DFT results

formula & system & functional & remark & result \\
\hline
amorphous Ga$_2$O$_3$ & Ga atom (bonded to 4 O at 1.81 to 1.88 Å), melt-quench model no. 4, without defects & HSE06 on r2SCAN geometries & such values missed their lab check; a learned potential made the glass & C_Q (e²qQ/h) of ⁷¹Ga -20.7 MHz \\
amorphous oxide with a metal composition of In:Ga:Zn = 2:2:1 & Ga atom (bonded to 4 O; 2.69 Å from the defect) at interstitial H (charge +1; as a hydroxyl; nearest metals Ga at 2.4 Å, In at 2.5 Å, Ga at 2.7 Å, Ga at 2.8 Å and In at 3.2 Å) & DFT (r2SCAN) & such values missed their lab check; a learned potential made the glass & C_Q (e²qQ/h) of ⁷¹Ga 11.8 MHz; asymmetry parameter of the nuclear quadrupole interaction 0.66 \\
amorphous oxide with a metal composition of In:Ga:Zn = 1:3:2 & Ga atom (bonded to 4 O at 1.83 to 1.86 Å), melt-quench model no. 5, without defects & LAK on r2SCAN geometries & such values missed their lab check; a learned potential made the glass & C_Q (e²qQ/h) of ⁷¹Ga -10.7 MHz \\
amorphous InGaZnO$_4$ & Ga atom (bonded to 5 O; to 6 O without the defect; 2.45 Å from the defect) at an O vacancy holding one H (charge -1; as H on metal; the missing O was bonded to 1 In, 2 Ga and 1 Zn; nearest metals Zn at 1.8 Å, Ga at 2.2 Å, Ga at 2.4 Å, In at 2.5 Å and Ga at 2.9 Å) & LAK on r2SCAN geometries & such values missed their lab check; a learned potential made the glass; it may ionize in a larger cell; metals trap two of the electrons, and in HSE06 such forms are almost never as stable as charge +1; includes a lasting rearrangement of the glass & C_Q (e²qQ/h) of ⁷¹Ga 28.0 MHz \\
amorphous In-Ga oxide (In:Ga = 1:5) & Ga atom (neighbours O at 1.93, 1.97, 1.98 and 2.00 Å; H at 1.62 Å; nearest metal Ga at 2.99 Å; 1.62 Å from the defect) at an O vacancy holding one H (charge -1; as H on metal; the missing O was bonded to 3 Ga; nearest metals Ga at 1.6 Å, In at 1.8 Å, Ga at 2.1 Å, Ga at 3.1 Å and Ga at 3.4 Å) & LAK on r2SCAN geometries & such values missed their lab check; a learned potential made the glass; metals trap two of the electrons, and in HSE06 such forms are almost never as stable as charge +1 & C_Q (e²qQ/h) of ⁷¹Ga -8.6 MHz; asymmetry parameter of the nuclear quadrupole interaction 0.36 \\
amorphous oxide with a metal composition of In:Ga:Zn = 1:4:1 & Ga atom (bonded to 5 O; 3.46 Å from the defect) at an O vacancy holding one H (charge -1; as H on metal; the missing O was bonded to 1 In and 2 Ga; nearest metals Ga at 1.7 Å, In at 1.8 Å, Ga at 2.3 Å, Ga at 3.2 Å and Ga at 3.3 Å) & HSE06 on r2SCAN geometries & such values missed their lab check; a learned potential made the glass; metals trap two of the electrons, and in HSE06 such forms are almost never as stable as charge +1 & C_Q (e²qQ/h) of ⁷¹Ga -18.5 MHz \\
amorphous In-Ga-Zn oxide (In:Ga:Zn = 1:1:2) & Ga atom (bonded to 4 O at 1.81 to 1.86 Å), defect-free, quenched sample 2 & DFT (r2SCAN) & such values missed their lab check; a learned potential made the glass & C_Q (e²qQ/h) of ⁷¹Ga 12.1 MHz; asymmetry parameter of the nuclear quadrupole interaction 0.89 \\
amorphous oxide with a metal composition of In:Ga:Zn = 3:1:2 & Ga atom (bonded to 5 O at 1.83 to 2.25 Å), melt-quench model no. 7, without defects & LAK on r2SCAN geometries & such values missed their lab check; a learned potential made the glass & C_Q (e²qQ/h) of ⁷¹Ga -23.9 MHz \\